Simulation summary

At the r2SCAN+rVV10//rev-vdW-DF2 level, the reaction cyclo[CH2CH2CH2CH2CHCH]* → cyclo[CH2CH2CH2CHCHCH]* + H* on Ir(211) (remark: not checked against measurements) shows a reaction energy at infinite separation of the adsorbed species of -1.04 eV.
According to rev-vdW-DF2//r2SCAN+rVV10, the reaction [C2H5S]* + HfCp(NMe2)3 → NMe2* + [C2H5S]Hf(C5H5)(NMe2)2 (HfCp(NMe2)3 = (cyclopentadienyl)tris(dimethylamido)hafnium) at a full inhibitor layer of ethanethiol (bound by EtSH + OH* → C2H5S* + H2O; 3.3 per nm²), less one molecule per cell, on non-crystalline HfO₂ with 6.7 surface OH groups per square nanometer (1.19 nm² cell) (remark: not checked against measurements; one patch of a glass that a learned potential made) has a reaction energy before product desorption, relative to the separated reactants of -0.76 eV.
According to rev-vdW-DF2, the reaction CH2C(CH2)CH2O* → tmm* + O* on Ru(10-15) (tmm: trimethylenemethane) (remark: not checked against measurements) has a reaction energy at infinite separation of the adsorbed species of -1.19 eV.
At the optB88-vdW//rev-vdW-DF2 level, the reaction H2O* + I* → HI* + OH* on Al/Ni-terminated NiAl(110) (remark: not checked against measurements) shows a reaction energy at infinite separation of the adsorbed species of 0.94 eV.
According to optB88-vdW//rev-vdW-DF2, the step c-[CH₂CH₂CH₂CHCH](ad) → c-[CH₂CH₂CHCHCH](ad) + H(ad) on the Si-terminated (011) facet of PtSi (b < a < c) (remark: not checked against measurements) has a reaction energy at infinite separation of the adsorbed species of 0.01 eV.
At the r2SCAN+rVV10 level, the etch step *Zn + *OH + HF(g) → *Zn-F + H2O(g) (HF turning OH into H2O) on hydroxylated wurtzite ZnO(0001), with 5.6 bridging OH per nm² (1.08 nm² cell) (remark: not checked against measurements; the polar slab has an unscreened field) shows a reaction energy from the separated reactants to the separated products of -0.45 eV and a ΔE_rxn (separated reactants → separated products, most favourable site found) of -0.50 eV.
According to rev-vdW-DF2//r2SCAN+rVV10, the reaction Br* + H* → HBr(g) (recombinative desorption) at the two atoms of one dimer (Si-Br and Si-H) on Si(001) 2×1 surface without co-adsorbates (2.36 nm² cell) (remark: not checked against measurements) has an E_rxn to fully separated products of 2.73 eV.
According to r2SCAN+rVV10, the reaction P-O + H2 → P-H + H-O of one molecule with one P-O bond in borophosphosilicate glass with three B and two P to 14 Si (modelled as Si28B6P4O75) (at one 1.58 Å bond picked for a low transition state, with the attacked P bonded to 4 O, and the leaving O to 1 P and 1 Si at an angle of 122° to the bond) (remark: this method missed its lab check on reaction energies; the glass is a bond-switching model; includes a settling of the glass itself) has a net reaction energy E_rxn (reference: molecule in vacuum and empty glass matrix, negative values favorable) of 0.02 eV.
At the rev-vdW-DF2 level, the Langmuir–Hinshelwood step cyclo[C(CH₂CH₃)(O)CCHCHCHCH](a) + O(a) → cyclo[C(CH₂CH₃)(O)CCCHCHCH](a) + OH(a) over Mo(321) (remark: not checked against measurements) shows a reaction energy at infinite separation of the adsorbed species of 0.05 eV.
According to rev-vdW-DF2, the reaction NH₃(a) → NH₂(a) + H(a) on δ-Ni₂Si(100), Ni termination, b < a < c axis convention (remark: not checked against measurements) has a reaction energy at infinite separation of the adsorbed species of 0.16 eV.
At the ωB97M-V//r2SCAN+rVV10 level, the reaction In (adatom) + Al (top layer) → In (top layer) + Al (adatom) (an adatom's exchange into the top layer) on clean (101̄0)-oriented AlN surface (1.23 nm² cell) (remark: not checked against measurements) shows a ΔE_rxn of 2.23 eV.
According to rev-vdW-DF2//r2SCAN+rVV10, the reaction Mo(CO)6 → Mo(CO)5* + CO at a full inhibitor layer of benzenethiol (bound by PhSH + NH2* → C6H5S* + NH3; 3.4 per nm²), less one molecule per cell, on amorphous Si₃N₄ with 4.3 NH₂ and 4.3 NH per 100 Å² of surface (1.16 nm² cell) (remark: not checked against measurements; its edge-sharing tetrahedra may be unusually reactive; one patch of a glass that a learned potential made; the slab has a lower form) has a reaction energy before product desorption, relative to the separated reactants of 0.26 eV and a reaction energy from the separated reactants to the separated products of 0.37 eV.